Q: What does harmonic transition-state theory on r2SCAN+rVV10//rev-vdW-DF2 give for the reaction HCOOH* + Cl* → HCOO* + HCl* on Mo(110) precovered with 8.0 Cl per nm² (1.12 nm² cell) (remark: the same calculation in rev-vdW-DF2 missed its lab check on clean surfaces' barriers; the layer rearranges into a higher form than its reference, and a lower one may exist; the barrier may be far too high, as the path may not begin at the reactant's lowest pose; may be too fast, as any rise to the separated fragments isn't counted)?
A: The log10 of the forward rate constant in site⁻¹ s⁻¹ at 200 °C and unit coverages is -0.7, the log10 of the forward rate constant in site⁻¹ s⁻¹ at 300 °C and unit coverages is 1.9 and the log10 of the forward rate constant in site⁻¹ s⁻¹ at 400 °C and unit coverages is 3.8.

Task: estimate the r2SCAN+rVV10 result for bis(acetylacetonato)dioxomolybdenum adsorbed on β-Si3N4(0001) with 6.0 OH and 6.0 NH per nm² (1.50 nm² cell) (remark: not checked against measurements; the slab has a lower form).
Answer: ΔE_ads for the molecularly adsorbed state (negative = stable) -1.39 eV

Task: estimate the r2SCAN + T-matrix and Boltzmann transport result for nickel on the germanium site (NiGe) in zincblende Ge₀.₅Si₀.₅ [F4̄3m, No. 216] (ordered structure, neutral defects at 1 × 10²⁰ cm⁻³, 300 K, RTA) (remark: this method missed its lab check; rough, as its electronic state depends on the k-points; the real, disordered material conducts heat much less well).
Answer: frequency below which phonons carry 50% of the heat 3.0 THz and MFP below which phonons contribute 50% of the lattice thermal conductivity 49 nm

Q: What does B3LYP-D4/C-PCM with no outer waters give for the monoanion [Zn(C₆H₅O₇)(H₂O)₃]⁻ in water solution (octahedral, singlet, ligand bound by 1 alcohol OH and 2 carboxyl O, protonated at coordinated alcohol O; ligand, in any protonation state: citrate)?
A: The shortest Zn–O(carboxyl) bond length is 2.059 angstrom, the maximum Zn–O(carboxyl) bond distance is 2.076 angstrom, the bond length from Zn to the ligand's alcohol OH is 2.124 Å, the shortest bond distance between zinc and an aqua ligand is 2.130 angstrom and the longest Zn–water bond distance is 2.156 angstrom.

Q: What does PBE0-D3(BJ)/SMD//B3LYP-D4 give for HF-induced aluminum–nitrogen bond cleavage in [Al(OH)₃–NH₂]⁻(aq) (a molecular model of AlN under basic conditions) (microsolvated by 3 extra waters, 1 mol/L etchant, metal binds the entering ligand first) (remark: this method missed its lab check; the change with temperature is unreliable; the metal has fewer neighbors than in many solids, so may react far more easily than its film; the metal may hold too few waters; ωB97M-V's barriers on metals are below measured ones)?
A: The log₁₀(k_TST/s⁻¹) per bond (80 °C, [etchant] = 1 M) is 11.4.

Task: estimate the r2SCAN+rVV10//rev-vdW-DF2 result for the reaction Ru(cyclo[CCHCHCHCHCH])(tmm)* → Ru(tmm)* + cyclo[CCHCHCHCHCH]* on Ru(0001) (tmm: trimethylenemethane) (remark: the same calculation in rev-vdW-DF2 missed its lab check).
Answer: forward activation barrier from the adsorbed reactant 0.90 eV

Q: What does ωB97M-V/SMD//B3LYP-D4 give for F⁻-induced Si–Ge bond scission in the SiGe model cluster SiH(OH)₂-GeH₃ in water (3 extra explicit H2O, [etchant] = 1 M, associative pathway) (remark: this method missed its lab check)?
A: The electronic energy of the post-reaction complex with respect to the separated reactants is -132.9 kJ/mol.

Task: estimate the ωB97M-V//ωB97X-D3(BJ) result for the gas-phase dissociation Te(iPr)F⁺ → TeF⁺ + iPr (remark: not checked against measurements).
Answer: dissociation energy at 0 K 3.11 eV